When the Ta-vacancy pair (Ta_Zr–V_O) in monoclinic O2Zr (charge 0, spin 1/2, on the O site with 4 Zr at a mean 2.21 Å, about C1 symmetry, nucleus: Zr with 6 O at 2.08 to 2.22 Å, 3.34 Å from the atom with the most spin) is calculated with r²SCAN on HSE06 geometries (remark: hardly checked against measurements for such a metal; the isotropic part is numerically unsure by about 3 MHz; the isotropic part lacks core polarization; in a test radical the isotropic part was over 25% off the all-electron value), the isotropic ⁹¹Zr hyperfine coupling a is 16.3 MHz. When AlI3 adsorbed on the Al/Ni-terminated (110) surface of NiAl precovered with 2.4 dmap per nm² (1.64 nm² cell, dmap: 1-dimethylamino-2-propoxide) is calculated with optB88-vdW//rev-vdW-DF2 (remark: the same calculation in rev-vdW-DF2 missed its lab check on clean surfaces; it may split as it lands; the layer has a lower arrangement that the search missed), the adsorption energy (negative if bound) is -1.72 eV. When a Zn atom (bonded to 4 O; 3.54 Å from the defect) at an O vacancy holding one H (charge +1; as H on metal; the missing O was bonded to 1 In and 3 Zn; nearest metals Zn at 2.0 Å, Zn at 2.1 Å, In at 2.4 Å, Zn at 2.8 Å and Zn at 3.4 Å) in amorphous In-Zn-O with In:Zn = 1:3 is calculated with LAK on r²SCAN geometries (remark: such values missed their lab check; a learned potential made the glass), the quadrupole coupling C_Q of ⁶⁷Zn is 23.0 MHz. When an F atom (bonded to C; one of 6 alike) of intact adsorbed hexafluoroacetylacetone (enol) on bare Al(111) slab (areal coverage of 0.91 per square nanometer) is calculated with RPBE ΔSCF on r²SCAN+rVV10 geometries (remark: not checked against measurements; the hole is probably overscreened in this small cell), the core-level F 1s binding-energy shift (relative to F bonded to C in gaseous Hhfac, a mean over 6 such atoms, after adding the adsorbate-free surface's work function) is -2.05 eV. We ran r²SCAN on a Ga atom (bonded to 6 O; 3.99 Å from the defect) at an O vacancy with one H 2.3 Å away (charge -1; as H on metal; the missing O was bonded to 1 In, 2 Ga and 1 Zn; the metals nearest to the vacant site are Ga at 1.6 Å, In at 1.7 Å, Ga at 2.5 Å, Zn at 2.6 Å and In at 3.7 Å) in amorphous In-Ga-Zn oxide (In:Ga:Zn = 1:2:1) (remark: such values missed their lab check; a learned potential made the glass; metals trap two of the electrons, and in HSE06 such forms are almost never as stable as charge +1) and found that its quadrupole coupling C_Q of ⁷¹Ga is 20.0 MHz and its field-gradient asymmetry η is 0.42. When Sb on S's site in free-standing monolayer 1T-ZrS2 is calculated with r²SCAN+rVV10 + SOC (remark: such values missed their lab check), the transition level above valence band (0/-1) is 1.07 eV, the transition level below conduction band (0/-1) is 0.42 eV and the transition level relative to the vacuum level (0/-1) is -5.68 eV. When the reaction Ti(CH3CH(CH3)O)4* → Ti(CH3CH(CH3)O)3* + CH3CH(CH3)O* on Si-terminated C54-TiSi2(111) precovered with 7.7 CH3 per nm² (supercell area of 1.82 nm²) is calculated with RPBE//rev-vdW-DF2 (remark: the surface itself rearranges; an adsorbed state may be short-lived; the layer rearranges into a higher form than its reference, and a lower one may exist; a lower path, on which other bonds change too, may exist; the reactant is unbound in this method, so this means little), the activation barrier from the adsorbed reactant is 5.06 eV. When the Ruddlesden-Popper phase Ba4Hf3O10 ((001)-oriented film under +2% biaxial strain, space group I4/mmm) is calculated with r²SCAN+rVV10 (remark: not checked against measurements; functionals give different space groups), the effective coordination number of Hf is 6, the largest displacement of Hf from its ideal site is 0.04 Å and the largest displacement of O from its ideal site is 0.04 Å. We ran r²SCAN with half a core hole on an O atom (neighbours Ga at 1.84 Å (which has 4 O), Ga at 1.87 Å (4 O), Ga at 1.97 Å (5 O); 3.14 Å from the defect) at an O vacancy (charge +2; the missing O was bonded to 3 Ga; nearest metals Ga at 1.5 Å, Ga at 2.0 Å, Ga at 2.8 Å, Ga at 3.0 Å and Ga at 3.4 Å) in amorphous Ga-Zn-O with Ga:Zn = 5:1 (1 eV broadening, energies calibrated against the measured ZnO peak) (remark: not checked against measurements; a learned potential made the glass) and found that its peak cross-section of the O K-edge absorption (1st of 2 peaks) is 1.15 Mb and its peak cross-section of the O K-edge absorption (2nd of 2 peaks) is 1.06 Mb. We ran RPBE on silicon on Ru sites in the RuAl(110) / Ti-terminated TiN(111) coincidence interface (interfacial solute density of one atom per 1.64 nm², 13:21 surface cells in coincidence at 11.3°, TiN side strained by 1.7% and -1.2%) (remark: not checked against measurements; an idealized interface, with no sites tried inside the TiN) and found that its segregation energy from a substitutional site in bulk RuAl (negative if bound) (most stable site) is -0.40 eV. When the Rh interstitial in 4H-CSi (4H polytype, charge +1, spin 1, about C3v symmetry, nucleus: Si with 4 C at 1.88 to 1.89 Å, 3.78 Å from the atom with the most spin, mean of 3 alike) is calculated with DD-PBE0 on HSE06 geometries (remark: the ground state is unsure; the isotropic part lacks core polarization), the isotropic ²⁹Si hyperfine coupling a is -12.6 MHz and the axial ²⁹Si hyperfine coupling b (A∥ = a + 2b) is -1.09 MHz. When the homogeneous gas-phase silylation step SiH2I2 + SiH2Cl2 → SiHCl2SiHI2 + H2 is calculated with transition-state theory with Eckart tunneling on r²SCAN-D4//ωB97X-D3(BJ) (remark: not checked against measurements), the log10 of the rate constant in cm³ molecule⁻¹ s⁻¹ (100 °C, high-pressure limit) is -47.4, the log10 of the rate constant in cm³ molecule⁻¹ s⁻¹ (200 °C, high-pressure limit) is -40.6, the log10 of the rate constant in cm³ molecule⁻¹ s⁻¹ (300 °C, high-pressure limit) is -36.1 and the log10 of the rate constant in cm³ molecule⁻¹ s⁻¹ (400 °C, high-pressure limit) is -32.9. We ran rev-vdW-DF2 on an ordered monolayer of the amine C10H6F17N (R-NH2 → RNH2*, R = 1H,1H,2H,2H-perfluorodecyl) on adsorbate-free Co(0001) surface (grafting density 3.81 molecules/nm², 2 per simulation cell) (remark: this kind of calculation missed its lab check; such tilts were far too large) and found that its mean tilt of the tails from the surface normal is 28 degrees. When the Al-Zn pair (Al_Ga–Zn_Ga) in β-Ga2O3 [#12] (charge +1, spin 1, on the Ga site with 4 O at a mean 1.84 Å and the Ga site with 6 O at a mean 2.00 Å, about C1 symmetry, nucleus: O with 2 Ga at 1.91 to 2.02 Å and 1 Zn at 2.00 Å, 3.13 Å from the atom with the most spin) is calculated with r²SCAN on HSE06 geometries (remark: in a test radical the isotropic part was over 25% off the all-electron value), the isotropic ¹⁷O hyperfine coupling a is -49.0 MHz and the axial ¹⁷O hyperfine coupling b (A∥ = a + 2b) is -48.3 MHz. When Ni(CH2CHCH2)2* scission to Ni(CH2CHCH2)(CH2CCH2)* + H* over Ni-terminated δ-phase Ni2Si (100) (lattice axes b < a < c) carrying 8.6 preadsorbed SiCl per nm² (supercell area of 1.05 nm²) is calculated with r²SCAN+rVV10//rev-vdW-DF2 (remark: the same calculation in rev-vdW-DF2 missed its lab check on clean surfaces' barriers; the layer has a lower arrangement that the search missed; the surface itself rearranges; the layer rearranges into a higher form than its reference, and a lower one may exist; the barrier may be too low, as DFT didn't follow the whole path), the activation barrier from the adsorbed reactant is 5.09 eV and the energy of the transition state relative to the gas-phase reactant is 4.55 eV. We ran r²SCAN on MgZnO2, Pmc2₁ phase, with 12.5% of Zn replaced by Hf (2.6 × 10^21 cm^-3) (long-range-ordered alloy, regularly spaced neutral dopants, constrained to the pristine r2SCAN cell, no SO coupling) (remark: not checked against measurements; the host is distorted throughout the cell) and found that its mean energy of the Hf d level in the conduction band (above the valence band edge) is 6.49 eV, its bottom of the Hf d level in the conduction band (above the valence band edge) is 5.42 eV, its top of the Hf d level in the conduction band (above the valence band edge) is 7.58 eV, its filling of the Hf d level in the conduction band is 0.0 % and its share on Hf of the Hf d level in the conduction band is 50 %. When C on O's site with added F near the interface of amorphous HfO2 on amorphous InGaZnO4 (6.1 Å into the amorphous InGaZnO4 from interface 1) is calculated with HISS (remark: one site in one model; includes a wider rearrangement of the stack; an unsure charge correction; not checked against measurements), the binding energy (positive if bound) relative to a free F atom (charge +4 before and after) is 0.93 eV, the binding energy (positive if bound) relative to a free F atom (Fermi level at the VBM of amorphous InGaZnO4) is 1.04 eV, the binding energy (positive if bound) relative to a free F atom (Fermi level at mid-gap of amorphous InGaZnO4) is 2.82 eV and the binding energy (positive if bound) relative to a free F atom (Fermi level at the CBM of amorphous InGaZnO4) is 4.60 eV. We ran HSE06 on a substitutional B impurity at the Ga site in AlAs8Ga7 [#216] (ordered-alloy cell, site 4a, As coordination number 4, mean distance to these As atoms 2.46 Å, with elemental reference states as the atomic chemical potentials) (remark: not checked against measurements) and found that its formation energy with Fermi level in mid gap is 1.70 eV, its most stable charge with Fermi level in mid gap is 0.00 e and its formation energy with Fermi level at valence band top (charge 0) is 1.70 eV. We ran harmonic transition-state theory on RPBE//rev-vdW-DF2 on the surface reaction MoF6_ads → MoF5_ads + F_ads on Mo(321) with 10.8 × 10¹⁴ cm⁻² of preadsorbed O (supercell area of 1.11 nm²) (remark: the layer rearranges into a higher form than its reference, and a lower one may exist; may be too fast, as any rise to the separated fragments isn't counted; further bonds break past the saddle) and found that its log10 of the reaction probability per collision from the gas (300 °C, if the layer doesn't block it) is -4.7. When the reaction of the HF2⁻ anion with Ge(SiH3)3–OH (model compound for SiGe) that cleaves the Ge–O linkage in water (3 additional explicit water molecules, 1 M etchant, associative mechanism) is calculated with ωB97M-V/SMD//B3LYP-D4 (remark: this method missed its lab check; no saddle was found, so a constrained structure stands in for it), the electronic energy of the second transition state relative to the separated reactants (Ge-O breaks) is -34.0 kJ/mol. When an O atom (bonded to 1 In and 3 Zn; to 1 In and 4 Zn without the defect; 2.74 Å from the defect) at an O vacancy with one H 2.8 Å away (charge -1; as H on metal; the missing O was bonded to 2 In, 1 Ga and 1 Zn; the metals nearest to the vacant site are In at 1.5 Å, In at 2.1 Å, Zn at 2.2 Å, Ga at 2.2 Å and Ga at 3.4 Å) in amorphous multicomponent oxide with In, Ga and Zn cations in a mole ratio of 3:1:2 is calculated with HSE06 on r²SCAN geometries (remark: such values missed their lab check; a learned potential made the glass; metals trap two of the electrons, and in HSE06 such forms are almost never as stable as charge +1), the quadrupole coupling C_Q of ¹⁷O is -2.18 MHz. When the band of the symmetric C-H stretch of CH3 bonded to Si (2 modes per cell) at the reacting site after the step O-H* + SiMe3(NEt2) → O-SiMe2(NEt2)* + CH4 on amorphous SiO2 with 4.1 OH per nm² (1.5 nm² cell) is calculated with PBEsol (remark: not checked against measurements; one small patch, and a learned potential made the glass; the product may have lower forms), the infrared intensity (per cell, field normal to the surface) is 2.9 km/mol. When an ordered monolayer of the alkyne C8H6 (Si-H* + R-C≡CH → Si-CH=CHR*, R = phenyl) on Si(110) with a full monolayer of atomic H in atop positions (grafting density 4.79 molecules/nm², 2 per simulation cell) is calculated with r²SCAN+rVV10 on rev-vdW-DF2 geometries (remark: this kind of calculation missed its lab check; such changes were mostly too negative), the change in work function on coating (the step in the vacuum level, with no band bending) is -1.00 eV. We ran ωB97M-V//ωB97X-D3(BJ) on gaseous Ni(CO)2(N2) (name: dicarbonyl(dinitrogen)nickel) (remark: not checked against measurements; unsure, as CCSD(T) disagrees; the double hybrid and the other functionals disagree) and found that its vertical ionization energy is 7.83 eV.